Calculated properties

| Formula | Case | Theory | Remark | Result |
|---|---|---|---|---|
| bare Si0.5Ge0.5(100) slab with surface dimers buckled in a p(2 × 2) pattern | Si atom (bonded to 3 C and N; one of 2 alike) of intact adsorbed SiMe3(NHSiMe3), adsorbate coverage of 0.82 per nm² | HSE06 ΔSCF on r²SCAN+rVV10 geometries | not checked against measurements; one random arrangement of the alloy | core-level Si 2p3/2 binding-energy shift (relative to Si bonded to N and 3 C in gaseous SiMe3(NHSiMe3)) 0.61 eV |
| clean m-HfO2(-111) | Si atom (bonded to 3 Cl and Si, and to O of the surface) of intact adsorbed Si2Cl6, adsorbate coverage of 0.76 per nm² | r²SCAN ΔSCF on r²SCAN+rVV10 geometries | not checked against measurements; at best metastable, as a reacted form is lower | core-level Si 2p3/2 binding-energy shift (relative to Si bonded to 3 Cl and Si in gaseous Si2Cl6) -1.67 eV; initial-state part of the Si 2p3/2 shift (relative to Si bonded to 3 Cl and Si in gaseous Si2Cl6) -0.50 eV; final-state (screening) part of the Si 2p3/2 shift (relative to Si bonded to 3 Cl and Si in gaseous Si2Cl6) -1.17 eV |
| clean AlN(10-10) surface | Si atom (in Cl3Si; bonded to 3 Cl, and to Al of the surface) of the adsorbed product of the step Si2Cl6 → SiCl3* + SiCl3* (SiCl3 = trichlorosilyl), adsorbate coverage of 1.08 per nm² | HSE06 ΔSCF on r²SCAN+rVV10 geometries | not checked against measurements; the product may have lower forms | core-level Si 2p3/2 binding-energy shift (relative to Si bonded to 3 Cl and Si in gaseous Si2Cl6) -1.97 eV |
| bare θ-TaN(0001), ending in Ta | Si atom (in C4H12NSi; bonded to N and 2 C, and to 2 Ta of the surface) of reacted SiMe2(NMe2)2 (split into C4H12NSi (on Ta) and C2H6N (on Ta)), adsorbate coverage of 1.12 per nm² | RPBE ΔSCF on r²SCAN+rVV10 geometries | not checked against measurements; the surface is metastable, as it has a lower form; other products may be lower | core-level Si 2p3/2 binding-energy shift (relative to Si bonded to 2 N and 2 C in gaseous SiMe2(NMe2)2, after adding the adsorbate-free surface's work function) -0.68 eV |
| clean (001)-oriented C54 TiSi2 surface | Si atom (bonded to O and 3 C) of intact adsorbed SiMe3(OMe), adsorbate coverage of 0.64 per nm² | r²SCAN ΔSCF on r²SCAN+rVV10 geometries | not checked against measurements; the thin slab distorts; the surface is metastable, as it has a lower form; at best metastable, as a reacted form is lower; a bond of the surface opens; the hole is probably overscreened in this small cell | core-level Si 2p3/2 binding-energy shift (relative to Si bonded to O and 3 C in gaseous SiMe3(OMe), after adding the adsorbate-free surface's work function) -0.24 eV; final-state (screening) part of the Si 2p3/2 shift (relative to Si bonded to O and 3 C in gaseous SiMe3(OMe), after adding the adsorbate-free surface's work function) -1.60 eV |
| adsorbate-free Ta(110) | Si atom (in SiH; bonded to H, and to 4 Ta of the surface) of reacted SiH2I2 (split into SiH (on Ta), H (on Ta) and 2 × I (on Ta)), adsorbate coverage of 0.81 per nm² | r²SCAN ΔSCF on r²SCAN+rVV10 geometries | not checked against measurements; other products may be lower | core-level Si 2p3/2 binding-energy shift (relative to Si bonded to 2 H and 2 I in gaseous SiH2I2, after adding the adsorbate-free surface's work function) -4.91 eV; initial-state part of the Si 2p3/2 shift (relative to Si bonded to 2 H and 2 I in gaseous SiH2I2, after adding the adsorbate-free surface's work function) -1.79 eV; final-state (screening) part of the Si 2p3/2 shift (relative to Si bonded to 2 H and 2 I in gaseous SiH2I2, after adding the adsorbate-free surface's work function) -3.12 eV |